First-principles data

r²SCAN+rVV10 predicts that the reaction N-H* + Mo(NtBu)2(NMe2)2 → N-Mo(NtBu)(NHtBu)(NMe2)2* (Mo(NtBu)2(NMe2)2 = bis(tert-butylimido)bis(dimethylamido)molybdenum) on amorphous Si3N4 with 4.3 NH2 and 4.3 NH per nm² (2.33 nm² cell) (remark: one patch of a glass that a learned potential made; the slab has a lower form) has a dTS(H–N) of the bond formed in the reaction of 1.16 Å, a dTS(Mo–N) of the bond formed in the reaction of 2.84 Å, a dTS(N–H) of the bond cleaved in the reaction of 1.50 Å and a lower bound on the magnitude of the imaginary vibrational frequency at the transition state of 689 1/cm. r²SCAN+rVV10 predicts that the reaction O-H* + Hf(NMe2)4 → O-Hf(NMe2)3* + HNMe2 (Hf(NMe2)4 = tetrakis(dimethylamido)hafnium) on hydroxylated m-ZrO2(-111) with 4.5 bridging OH/nm² (1.33 nm² surface unit cell) has a dTS(H–N) of the bond formed in the reaction of 1.43 Å, a dTS(Hf–O) of the bond formed in the reaction of 2.25 Å, a dTS(O–H) of the bond cleaved in the reaction of 1.11 Å, a dTS(Hf–N) of the bond cleaved in the reaction of 2.26 Å, a lower bound on the magnitude of the imaginary vibrational frequency at the transition state of 560 1/cm and a ZPE correction to the transition-state energy, relative to the separated reactants of 0.12 eV. r²SCAN+rVV10 predicts that the reaction N-H* + Sn(NMe2)4 → N-Sn(NMe2)3* + HNMe2 (first ligand exchange) on AlN(10-10), with one NH2 on each top Al and one H on each top N (0.93 nm² cell) (remark: crowded by its periodic images) has a d(H–N) at the TS (bond formed) of 1.42 Å, a d(Sn–N) at the TS (bond formed) of 2.25 Å, a d(N–H) at the TS (bond cleaved) of 1.28 Å, a d(Sn–N) at the TS (bond cleaved) of 2.27 Å and a lower bound on the imaginary vibrational wavenumber of the transition state of 1131 1/cm. r²SCAN+rVV10 predicts that the reaction BuSH → SBu* + H* (by S-H scission, with the H going to the surface's N; BuSH = butanethiol) on clean TiN(100) (1.16 nm² surface unit cell) has a dTS(H–N) of the bond formed in the reaction of 1.45 Å, a dTS(S–H) of the bond cleaved in the reaction of 1.55 Å and a lower bound on the magnitude of the imaginary vibrational frequency at the transition state of 824 1/cm. r²SCAN+rVV10 predicts that the reaction O-Hf(C5H5)(NMe2)2* + iPrOH → O-Hf(C5H5)(NMe2)(OiPr)* + HNMe2 (co-reactant's ligand exchange; following O-H* + HfCp(NMe2)3 → O-Hf(C5H5)(NMe2)2* + HNMe2; the grafted Hf is bonded to one O of the surface) on hydroxylated (101) surface of α-cristobalite SiO2, 4.9 OH nm⁻², all single silanols (surface cell area 1.63 nm²) has a d(H–N) at the TS (bond formed) of 1.43 Å, a d(Hf–O) at the TS (bond formed) of 2.36 Å, a d(O–H) at the TS (bond cleaved) of 1.10 Å, a d(Hf–N) at the TS (bond cleaved) of 2.16 Å and a lower bound on the imaginary vibrational wavenumber of the transition state of 259 1/cm. r²SCAN+rVV10 gives the reaction O-Ga(NMe2)2* + H2O → O-Ga(NMe2)(OH)* + HNMe2 (co-reactant's ligand exchange; following O-H* + Ga(NMe2)3 → O-Ga(NMe2)2* + HNMe2; the grafted Ga is bonded to one O and one OH of the surface) on OH-covered a-InGaZnO4 with 6.9 OH nm⁻² (surface cell area 1.16 nm²) (remark: one patch of a glass that a learned potential made) a d(H–N) at the TS (bond formed) of 1.32 Å, a d(Ga–O) at the TS (bond formed) of 2.14 Å, a d(O–H) at the TS (bond cleaved) of 1.20 Å, a d(Ga–N) at the TS (bond cleaved) of 1.97 Å and a lower bound on the imaginary vibrational wavenumber of the transition state of 918 1/cm. r²SCAN+rVV10 gives the reaction Ge-H* + Hf(NMe2)4 → Ge-Hf(NMe2)3* + HNMe2 (Hf(NMe2)4 = tetrakis(dimethylamido)hafnium) on Si0.5Ge0.5(100)-(2×1), with one H on each dimer atom (1.22 nm² cell) (remark: one random arrangement of the alloy) a dTS(H–N) of the bond formed in the reaction of 1.43 Å, a dTS(Hf–Ge) of the bond formed in the reaction of 4.36 Å, a dTS(Ge–H) of the bond cleaved in the reaction of 1.76 Å, a dTS(Hf–N) of the bond cleaved in the reaction of 2.13 Å, a lower bound on the magnitude of the imaginary vibrational frequency at the transition state of 797 1/cm and a ZPE correction to the transition-state energy, relative to the separated reactants of 0.02 eV.